r2SCAN+rVV10 predicts that one H2 molecule on free-standing pristine monolayer 1H-WS2 (dissociated and chemisorbed) (remark: bonds of the sheet break open; one such state, which may not be the lowest) has a centre-of-mass distance to the sheet's mid-plane of 1.49 Å, a Bader charge of the molecule's atoms together of -0.43 e, a nearest H–W distance (H in the molecule, W in the sheet) of 1.80 Å, a nearest H–S distance (H in the molecule, S in the sheet) of 1.39 Å, a H-H distance between the molecule's formerly bonded atoms of 3.636 Å and a maximum atomic displacement in the sheet of 0.42 Å.